Computed values

crystal  space group  functional  magnetic moment [μ_B/atom]
CaBe2(BO3)2  P-1, triclinic  r2SCAN+rVV10  0.0
MoMn2B2C  Cmmm, orthorhombic  DFT (PBE)  0.0
In2Se3  R3m, rhombohedral  r2SCAN+rVV10  0.0
GaSe5SCl3  Cm, monoclinic  rev-vdW-DF2  0.0